At the rev-vdW-DF2 level, Ru(cymene)(tmm) adsorbed on Ru(0001) precovered with 1.9 tmm per nm² (1.59 nm² cell, cymene: p-cymene, tmm: trimethylenemethane) shows a longest ruthenium-carbon bond length in the adsorbate of 2.26 angstrom and a r$_{max}$(C–C), adsorbate-internal bonds of 1.54 angstrom.